Simulation summary

* monoclinic Li3CuGa2Al2Ge8N16 (Pm, No. 6): r²SCAN G-modulus 103 GPa, Young modulus 258 GPa
* LiRhAl2 (Fm-3m): r2SCAN+rVV10 G-modulus 67 GPa, Young modulus 172 GPa
* trigonal BiPtTe (bismuth platinum telluride) (P3m1, No. 156): r2SCAN+D4 G-modulus 18 GPa, Young modulus 48 GPa
* orthorhombic Ti2SnSb3 (titanium tin antimonide) (Fmm2, No. 42): r²SCAN G-modulus 48 GPa, Young modulus 122 GPa
* Na3CuNb2Sb2O12 (P-1): r²SCAN G-modulus 31 GPa, Young modulus 81 GPa
* orthorhombic CaCdFeGaO5 (P212121, No. 19): r²SCAN G-modulus 59 GPa, Young modulus 155 GPa
* triclinic Ag12Ge6OS12 (P1, No. 1): r²SCAN G-modulus 16 GPa, Young modulus 42 GPa
* monoclinic gallium niobate (C2/m, No. 12): r²SCAN G-modulus 67 GPa, Young modulus 180 GPa